Task: estimate the ωB97M-V//ωB97X-D3(BJ) result for the gas-phase dissociation InCl3(AsH3)⁺ (in loosely held pieces) → InCl3⁺ + AsH3 (remark: not checked against measurements; DFT may falsely share the charge between the ion's pieces).
Answer: dissociation energy at 0 K 2.05 eV

Q: What does HSE06 on r2SCAN geometries give for an O atom (bonded to 3 Ga; 3.53 Å from the defect) at interstitial H (charge -1; as a hydroxyl; nearest metals Ga at 2.3 Å, Zn at 2.8 Å, Ga at 3.0 Å, Ga at 3.1 Å and Ga at 3.1 Å) in amorphous gallium-zinc oxide (5:1 Ga:Zn) (remark: such values missed their lab check; a learned potential made the glass; metals trap two of the electrons, and in HSE06 such forms are almost never as stable as charge +1)?
A: The ¹⁷O quadrupole coupling constant (C_Q) is 5.34 MHz.